At the r²SCAN+rVV10 level, tetragonal uranium tetraboride (P4/mbm) shows a formation energy of -0.55 eV/atom. Experimentally, it has a formation enthalpy of -245.7 kJ/mol (298 K).